When In4Br3Cl (Cm) is calculated with DFT (PBE), the cell volume per atom is 33.7 Å³/atom.
We ran PET-OMAD-S (machine-learned potential) on PdPtSbI (P3m1) and found that its cell volume per atom is 21.8 Å³/atom.